layered hexagonal (held flat) ZnO with Cd on 8.33% of the cation sites, clamped to the wurtzite phase's (0001) plane at +3% biaxial strain, one quasi-random Zn44Cd4O48 cell by HSE06 on r2SCAN+rVV10 geometries (remark: not checked against measurements) => highest filled level relative to the wurtzite film's (aligned at the anions) 0.08 eV, lowest empty level relative to the wurtzite film's (aligned at the anions) 0.33 eV